{"formula": "ScLu2Mg3N3O3", "sg": "C2/m, no. 12", "xc": "DFT (PBEsol)", "volume per atom [Å³ per atom]": 11.3}